{"compound": "cubic copper", "space_group": "Fm-3m, No. 225", "system": "brittle cleavage along a (100) sheet of Be solutes occupying Cu lattice sites, beryllium sheet concentration 3.92/nm², equivalent to 1 in every 4 primitive planar cells, neutral supercell, split at an interlayer distance of 1.79 Å", "method": "r2SCAN", "remark": "not checked against measurements", "change in rigid work of separation per Be atom relative to the pure crystal [eV]": 0.17, "peak tensile stress in unrelaxed cleavage [GPa]": 23.9, "relative change in maximum cleavage stress compared with the pristine crystal [%]": 1.5}